{"compound": "Sc2HfS4", "space_group": "Cmmm", "method": "r2SCAN", "volume [Å³ per atom]": 19.7}
{"compound": "Hf3N2", "space_group": "Immm", "method": "r2SCAN", "volume [Å³ per atom]": 13.9}
{"compound": "Li2Gd2Sb2Se9", "space_group": "Pbam", "method": "r²SCAN+rVV10", "volume [Å³ per atom]": 25.3}
{"compound": "BiZrO4", "space_group": "P2/c", "method": "r2SCAN", "volume [Å³ per atom]": 13.7}